Calculated properties

With r²SCAN on r²SCAN+rVV10 geometries, we obtain for a surface Al atom (bonded to 6 Al, and to C and Co of the adsorbate; 0.3 Å above the adsorbate-free surface's top heavy atom) beside the adsorbed product of the step Co(C5H5)(CO)* → Co(C5H5)* + CO* (earlier: CoCp(CO)2 dissociates at its bond to CO) on pristine Al(111) (coverage 0.91 × 10¹⁴ cm⁻²) (remark: the product may have lower forms) a net Bader charge of the aluminum atom in the ground state of 1.06 e and an atoms-in-molecules (AIM) charge on Al with the core vacancy present and its charge counted of -0.32 e.
With r²SCAN on r²SCAN+rVV10 geometries, we obtain for a surface Al atom (bonded to 3 N, and to O of the adsorbate; level with the adsorbate-free surface's top heavy atom) beside reacted AlMe2(OiPr) (split into C4H10AlO (on Al and N) and CH3 (on Al)) on bare AlN(10-10) (coverage 0.59 per nm²) (remark: other products may be lower) a net Bader charge of the aluminum atom in the ground state of 2.41 e and an atoms-in-molecules (AIM) charge on Al with the core vacancy present and its charge counted of 2.71 e.